We ran PET-OMat-S (machine-learned potential) on MoFe8 in I4/mmm and found that its second-order elastic constant C44 is 139.1 GPa, its Voigt-Reuss-Hill Poisson ratio ν_VRH is 0.131, its v_L (polycrystal) is 4.260 km s⁻¹, its polycrystalline shear wave velocity is 2.777 km s⁻¹ and its θ_D from elastic constants is 405.8 K.
When YPt2Ge2 in P4/nmm is calculated with GGA-PBEsol, the ΔE_f is -0.91 eV per atom.
We ran GGA-PBEsol on BaSiP2O8 in C2/m and found that its effective mass of electrons is 0.50 m₀.
We ran GGA-PBEsol on FePdPtAu5 in Pmm2 (remark: not the ground state) and found that its cell volume per atom is 15.9 Å^3/atom.
We ran HSE on BaRh3Sn2 in P6/mmm and found that its second-order elastic constant C33 is 253.0 GPa, its second-order elastic constant C44 is 72.45 GPa, its Voigt-Reuss-Hill Poisson ratio ν_VRH is 0.266, its v_L (polycrystal) is 4.724 km s⁻¹, its polycrystalline shear wave velocity is 2.669 km s⁻¹ and its θ_D from elastic constants is 321.0 K.
We ran HSE on AuGe4 in Ccce and found that its cell volume per atom is 18.9 Å^3/atom.
We ran r2SCAN-L on ordered Zr0.75Ti0.25O2 in P-43m (remark: doubtful) and found that its effective mass of electrons is 2.87 m₀.
When Cd3SnSi2O8 in C2/m is calculated with GGA-PBEsol, the ΔE_f is -1.72 eV per atom.